First-principles data

W diffusion along the Σ11 (113)[1-10] symmetric tilt grain boundary in bcc Mo by DFT-r2SCAN (remark: this method missed its lab check) => segregation energy from its most stable site in bulk Mo (negative if bound) 0.01 eV